With r2SCAN, we obtain for an O atom (bonded to 3 Ga; 3.55 Å from the defect) at interstitial H (charge -1; as a hydroxyl; nearest metals Ga at 2.4 Å, In at 2.7 Å, Ga at 2.8 Å, Ga at 3.1 Å and Ga at 3.2 Å) in amorphous In-Ga oxide (In:Ga = 1:2) (remark: such values missed their lab check; a learned potential made the glass; metals trap two of the electrons, and in HSE06 such forms are almost never as stable as charge +1; includes a lasting rearrangement of the glass) a C_Q(¹⁷O) of 6.44 MHz and an asymmetry parameter of the nuclear quadrupole interaction of 0.26.
Calculations on an O atom (bonded to 2 Ga and 1 Zn; 3.19 Å from the defect) at an O vacancy (charge +2; the missing O was bonded to 2 Ga and 2 Zn; nearest metals Ga at 2.1 Å, Ga at 2.3 Å, Zn at 2.4 Å, Zn at 2.7 Å and Ga at 3.6 Å) in amorphous gallium zinc oxide with an atomic Ga:Zn ratio of 2:1 with HSE06 on r²SCAN geometries (remark: such values missed their lab check; a learned potential made the glass) yield a C_Q(¹⁷O) of 3.79 MHz.
Calculations on an O atom (bonded to 4 Zn; 3.11 Å from the defect) at interstitial H (charge -1; as a hydroxyl; nearest metals Zn at 2.3 Å, Zn at 2.4 Å, Zn at 2.5 Å, In at 2.9 Å and Zn at 2.9 Å) in In-Ga-Zn oxide (amorphous, 5:1:6 metal atomic ratio) with LAK on r²SCAN geometries (remark: such values missed their lab check; a learned potential made the glass; it may ionize in a larger cell; metals trap two of the electrons, and in HSE06 such forms are almost never as stable as charge +1; includes a lasting rearrangement of the glass) yield a C_Q(¹⁷O) of -1.38 MHz.
With HSE06 on r²SCAN geometries, we obtain for an O atom (bonded to 3 Ga; 3.13 Å from the defect) at an O vacancy holding one H (charge -1; as H on metal; the missing O was bonded to 3 Ga; nearest metals Ga at 1.8 Å, Ga at 1.8 Å, Ga at 2.6 Å, Ga at 3.4 Å and Ga at 3.5 Å) in amorphous In-Ga oxide (In:Ga = 1:5) (remark: such values missed their lab check; a learned potential made the glass; metals trap two of the electrons, and in HSE06 such forms are almost never as stable as charge +1; includes a lasting rearrangement of the glass) a C_Q(¹⁷O) of 6.48 MHz.
Calculations on an O atom (bonded to 3 In and 1 Zn; 2.79 Å from the defect) at an O vacancy (charge +2; the missing O was bonded to 4 In; nearest metals In at 2.1 Å, In at 2.3 Å, In at 2.5 Å, In at 2.6 Å and In at 3.3 Å) in amorphous In-Zn oxide (In:Zn = 2:1) with HSE06 on r²SCAN geometries (remark: such values missed their lab check; a learned potential made the glass) yield a C_Q(¹⁷O) of 3.04 MHz.
With HSE06 on r²SCAN geometries, we obtain for an O atom (bonded to 2 In and 1 Ga; 3.02 Å from the defect) at an O vacancy holding one H (charge +1; as H on metal; the missing O was bonded to 2 In, 1 Ga and 1 Zn; nearest metals Ga at 1.9 Å, Zn at 2.1 Å, In at 2.3 Å, In at 2.7 Å and In at 3.2 Å) in amorphous In-Ga-Zn oxide (In:Ga:Zn = 3:2:1) (remark: such values missed their lab check; a learned potential made the glass) a C_Q(¹⁷O) of 3.04 MHz.
With r2SCAN, we obtain for an O atom (bonded to 2 In and 2 Zn; to 2 In and 1 Zn without the defect; 2.98 Å from the defect) at an O vacancy with one H 3.7 Å away (charge -1; as H on metal; the missing O was bonded to 1 In, 1 Ga and 2 Zn; the metals nearest to the vacant site are Ga at 1.2 Å, Ga at 1.7 Å, Ga at 2.8 Å, Zn at 3.0 Å and In at 3.3 Å) in amorphous InGaZnO4 (cooled at 3 K/ps) (remark: such values missed their lab check; a learned potential made the glass; it may ionize in a larger cell; metals trap two of the electrons, and in HSE06 such forms are almost never as stable as charge +1) a C_Q(¹⁷O) of 2.74 MHz and an asymmetry parameter of the nuclear quadrupole interaction of 0.57.
Calculations on an O atom (bonded to 3 In and 1 Zn at 1.95 to 2.56 Å) in In-Ga-Zn oxide (amorphous, 10:1:1 metal atomic ratio) (quenched structure 7, no defects) with LAK on r²SCAN geometries (remark: such values missed their lab check; a learned potential made the glass) yield a C_Q(¹⁷O) of 2.01 MHz.
Calculations on an O atom (bonded to 1 Ga and 3 Zn; 3.66 Å from the defect) at interstitial H (charge -1; as H on metal; nearest metals In at 1.8 Å, Zn at 1.9 Å, Zn at 2.5 Å, Zn at 3.0 Å and Zn at 3.0 Å) in In-Ga-Zn oxide (amorphous, 1:3:6 metal atomic ratio) with LAK on r²SCAN geometries (remark: such values missed their lab check; a learned potential made the glass; usually not the lowest form at this charge; the sign means little, as η is near 1) yield a C_Q(¹⁷O) of -2.67 MHz.
With LAK on r²SCAN geometries, we obtain for an O atom (bonded to 4 In; 3.35 Å from the defect) at an O vacancy (charge 0; the missing O was bonded to 3 In; nearest metals In at 1.8 Å, In at 1.9 Å, In at 2.2 Å, Zn at 3.4 Å and Zn at 3.5 Å) in amorphous In-Zn oxide (In:Zn = 5:1) (remark: such values missed their lab check; a learned potential made the glass; it may ionize in a larger cell; includes a lasting rearrangement of the glass) a C_Q(¹⁷O) of 2.88 MHz.
Calculations on an O atom (bonded to 3 Ga; 2.81 Å from the defect) at an O vacancy holding one H (charge +1; as H on metal; the missing O was bonded to 2 In and 2 Ga; nearest metals Ga at 1.9 Å, Ga at 2.2 Å, In at 2.4 Å, In at 2.4 Å and Zn at 3.5 Å) in In-Ga-Zn oxide (amorphous, 2:3:1 metal atomic ratio) with HSE06 on r²SCAN geometries (remark: such values missed their lab check; a learned potential made the glass; the sign means little, as η is near 1) yield a C_Q(¹⁷O) of 4.65 MHz.
Calculations on an O atom (bonded to 1 In and 2 Ga at 1.82 to 2.11 Å) in In-Ga-Zn oxide (amorphous, 1:3:2 metal atomic ratio) (quenched structure 6, no defects) with r²SCAN with semicore states (remark: such values missed their lab check; a learned potential made the glass) yield a C_Q(¹⁷O) of 4.25 MHz.
With r2SCAN, we obtain for an O atom (bonded to 2 In and 1 Ga; 2.80 Å from the defect) at an O vacancy holding one H (charge +1; as H on metal; the missing O was bonded to 3 In and 1 Zn; nearest metals In at 2.1 Å, In at 2.2 Å, Zn at 2.2 Å, In at 2.4 Å and Ga at 2.9 Å) in amorphous In-Ga-Zn oxide (In:Ga:Zn = 3:1:1) (remark: such values missed their lab check; a learned potential made the glass) a C_Q(¹⁷O) of 5.90 MHz and an asymmetry parameter of the nuclear quadrupole interaction of 0.33.
Calculations on an O atom (bonded to 2 In, 1 Ga and 1 Zn at 1.87 to 2.34 Å) in In-Ga-Zn oxide (amorphous, 1:4:1 metal atomic ratio) (quenched structure 6, no defects) with r²SCAN with semicore states (remark: such values missed their lab check; a learned potential made the glass; the sign means little, as η is near 1) yield a C_Q(¹⁷O) of 2.63 MHz.
With r²SCAN with semicore states, we obtain for an O atom (bonded to 3 Ga at 1.82 to 1.97 Å) in amorphous Ga-Zn oxide (Ga:Zn = 5:1) (defect-free, quenched sample 4) (remark: such values missed their lab check; a learned potential made the glass) a C_Q(¹⁷O) of 4.79 MHz.
With LAK on r²SCAN geometries, we obtain for an O atom (bonded to 3 In; 3.38 Å from the defect) at interstitial H (charge -1; as a hydroxyl; nearest metals Ga at 2.3 Å, In at 2.4 Å, In at 2.5 Å, In at 2.7 Å and In at 2.8 Å) in amorphous indium gallium oxide with an atomic In:Ga ratio of 2:1 (remark: such values missed their lab check; a learned potential made the glass; it may ionize in a larger cell; metals trap two of the electrons, and in HSE06 such forms are almost never as stable as charge +1) a C_Q(¹⁷O) of -3.49 MHz.
Calculations on an O atom (bonded to 2 In and 2 Zn; 2.91 Å from the defect) at an O vacancy (charge +2; the missing O was bonded to 1 In and 2 Zn; nearest metals Zn at 2.1 Å, Zn at 2.1 Å, In at 2.5 Å, In at 3.4 Å and Zn at 3.5 Å) in amorphous In-Zn oxide (In:Zn = 1:1) with HSE06 on r²SCAN geometries (remark: such values missed their lab check; a learned potential made the glass) yield a C_Q(¹⁷O) of 2.11 MHz.
With LAK on r²SCAN geometries, we obtain for an O atom (bonded to 4 Zn at 1.94 to 2.06 Å) in amorphous indium zinc oxide with an atomic In:Zn ratio of 1:5 (quenched structure 4, no defects) (remark: such values missed their lab check; a learned potential made the glass) a C_Q(¹⁷O) of -1.57 MHz.
Calculations on an O atom (bonded to 1 Ga and 2 Zn at 1.82 to 1.91 Å) in amorphous In-Ga-Zn oxide (In:Ga:Zn = 1:1:2) (defect-free, quenched sample 8) with r²SCAN with semicore states (remark: such values missed their lab check; a learned potential made the glass) yield a C_Q(¹⁷O) of 4.42 MHz.
Calculations on an O atom (bonded to 1 In, 2 Ga and 1 Zn; 3.40 Å from the defect) at an O vacancy holding one H (charge -1; as H on metal; the missing O was bonded to 1 In and 2 Zn; nearest metals Zn at 1.7 Å, Zn at 1.9 Å, In at 2.3 Å, Ga at 3.3 Å and Ga at 3.7 Å) in In-Ga-Zn oxide (amorphous, 1:2:1 metal atomic ratio) with LAK on r²SCAN geometries (remark: such values missed their lab check; a learned potential made the glass; metals trap two of the electrons, and in HSE06 such forms are almost never as stable as charge +1) yield a C_Q(¹⁷O) of -2.23 MHz.
With r2SCAN, we obtain for an O atom (neighbours Zn at 1.91 Å (which has 4 O), Zn at 1.92 Å (4 O), Zn at 1.92 Å (4 O), Zn at 2.10 Å (4 O); 2.66 Å from the defect) at an O vacancy with one H 2.9 Å away (charge -1; as H on metal; the missing O was bonded to 4 Zn; the metals nearest to the vacant site are Zn at 1.5 Å, Zn at 1.6 Å, Zn at 1.8 Å, Zn at 2.3 Å and Zn at 3.2 Å) in amorphous indium zinc oxide with an atomic In:Zn ratio of 1:2 (remark: such values missed their lab check; a learned potential made the glass; it may ionize in a larger cell; metals trap two of the electrons, and in HSE06 such forms are almost never as stable as charge +1; the sign means little, as η is near 1) a C_Q(¹⁷O) of 2.07 MHz and an asymmetry parameter of the nuclear quadrupole interaction of 0.89.
With LAK on r²SCAN geometries, we obtain for an O atom (bonded to 4 In at 2.12 to 2.29 Å) in In-Ga-Zn oxide (amorphous, 4:1:1 metal atomic ratio) (quenched structure 5, no defects) (remark: such values missed their lab check; a learned potential made the glass) a C_Q(¹⁷O) of -1.28 MHz.
Calculations on an O atom (bonded to 1 Ga and 2 Zn; to 1 Ga and 3 Zn without the defect; 2.14 Å from the defect) at an O vacancy (charge +2; the missing O was bonded to 2 Ga and 2 Zn; nearest metals Zn at 2.1 Å, Ga at 2.2 Å, Ga at 2.5 Å, Zn at 2.6 Å and Zn at 3.1 Å) in amorphous Ga-Zn oxide (Ga:Zn = 1:2) with r2SCAN (remark: such values missed their lab check; a learned potential made the glass; includes a lasting rearrangement of the glass) yield a C_Q(¹⁷O) of 4.07 MHz and an asymmetry parameter of the nuclear quadrupole interaction of 0.45.
With LAK on r²SCAN geometries, we obtain for an O atom (bonded to 4 Zn; 3.20 Å from the defect) at an O vacancy holding one H (charge +1; as H on metal; the missing O was bonded to 4 Zn; nearest metals Zn at 1.6 Å, Zn at 2.0 Å, Zn at 2.1 Å, Zn at 2.9 Å and Zn at 3.5 Å) in amorphous gallium zinc oxide with an atomic Ga:Zn ratio of 1:5 (remark: such values missed their lab check; a learned potential made the glass) a C_Q(¹⁷O) of 1.31 MHz.